First-principles data

| Compound | Symmetry | Theory | Calculated largest energy gap near the Fermi level [eV] | Calculated HOMO-LUMO gap [eV] |
|---|---|---|---|---|
| CsNa$_{2}$RbSe$_{2}$ | P4mm | mTASK | 5.601 | 5.601 |